Calculated properties

crystal; space group; method; modulus of elasticity in shear [GPa]; modulus of elasticity [GPa]
aluminum arsenate (AlAsO4); I41md; r2SCAN; 152; 375
Sr2EuMgSi2O8; P-3; r2SCAN; 67; 167
PbTi2GeW2O12; Pc; r2SCAN; 64; 163
Cs2Te3; Cmc21; r2SCAN; 6; 16
CdCr2Te4; Fd-3m; r2SCAN; 23; 60
CaNd2NS2; P-3m1; r2SCAN; 61; 150
skutterudite Co2Ge3Te3; R-3; r2SCAN; 69; 166
copper bismuth oxide (Bi2CuO4); P4/ncc; r2SCAN+U; 28; 72
Be5P4F10; P-4m2; r2SCAN+rVV10; 21; 57
ScInSe2; R-3m; r2SCAN; 27; 67
MoFe2B2; P4/mbm; r2SCAN; 161; 398
V2O3F; P4/m; r2SCAN+U; 36; 95
half-Heusler LuNiSb; F-43m; r2SCAN; 69; 169
Ti2Nb3Co4CuGe5; R3m; r2SCAN; 98; 248
beta-titanium trichloride; P63/mcm; r2SCAN+U+rVV10; 9; 23
weberite lead antimonate; Ima2; r2SCAN; 73; 185
Mn2Ru4N; P-3m1; r2SCAN; 149; 370
HgTiO3; R-3c; r2SCAN; 87; 229
Mn2Fe2AsS; Cmcm; r2SCAN; 47; 121
ordered Sr4Sb2Se0.5S0.5; I-4; r2SCAN+rVV10; 20; 51
scandium monotelluride (ScTe); Fm-3m; r2SCAN+rVV10; 33; 86
AgPb2Zn2GaW2O12; I41/acd; r2SCAN+U; 49; 130
Mg2Mo3O8; R3m; r2SCAN; 71; 185
CaBi3O6; R-3; r2SCAN; 34; 89